DFT results

germanium difluoride (GeF2) [P212121] | r²SCAN+rVV10 | hole self-trapping energy: 1.33 eV | hole polaron level above the VBM: 3.08 eV
cadmium chloride (CdCl2) [R-3m] | r²SCAN+rVV10 | hole self-trapping energy: 0.46 eV | hole polaron level above the VBM: 1.97 eV | self-trapped hole (STH) migration energy: 0.15 eV
bismuth metasilicate (Bi2SiO5) [Cmc21] | r²SCAN | hole self-trapping energy: 0.34 eV | hole polaron level above the VBM: 1.19 eV
Li11AgF12 [Pmmm] | r²SCAN | hole self-trapping energy: 1.89 eV | hole polaron level above the VBM: 4.14 eV
K2SnMo2O8 [P1] | r²SCAN | hole self-trapping energy: 1.06 eV | hole polaron level above the VBM: 2.33 eV
SrSn3O4 [P-62c] | r²SCAN (remark: no self-trapped carrier was found) | hole self-trapping energy: 0.00 eV
cubic perovskite lithium barium fluoride | r²SCAN | hole self-trapping energy: 1.53 eV | hole polaron level above the VBM: 4.23 eV | self-trapped hole (STH) migration energy: 0.25 eV
Cs12(HF)(SH)6(SeH)4Te [Pm] | r²SCAN+rVV10 | hole self-trapping energy: 0.37 eV | hole polaron level above the VBM: 0.93 eV